| crystal | symmetry | case | functional | electronic density of states near the Fermi level (within about 0.4 eV) [states/eV per atom] |
|---|---|---|---|---|
| La9Al3O2 | P-3m1 | F substituting for O, 1 in 4 | r²SCAN+D3(BJ)-ATM | 0.879 |
| HfTiGe | P4/nmm | - | PBEsol | 0.762 |